Computed values

amorphous InGaZnO₄ with a low mass density of 4.75 g cm⁻³, O atom (neighbours Ga at 1.84 Å (which has 3 O), Zn at 1.87 Å (4 O), Zn at 1.92 Å (4 O); 2.97 Å from the defect) at an O vacancy holding one H (charge -1; as H on metal; the missing O was bonded to 1 Ga and 3 Zn; nearest metals Ga at 1.7 Å, Zn at 1.8 Å, Zn at 2.1 Å, Ga at 3.7 Å and In at 3.7 Å) by DFT-r2SCAN (remark: such values missed their lab check; a learned potential made the glass; it may ionize in a larger cell; metals trap two of the electrons, and in HSE06 such forms are almost never as stable as charge +1) -> C_Q(¹⁷O) 4.98 MHz, quadrupolar asymmetry parameter η_Q 0.39